Calculated properties

Q: What does HSE06 hybrid DFT give for TlCr3O8 in C2/m, no. 12?
A: The atomic volume is 15.9 Å3/atom.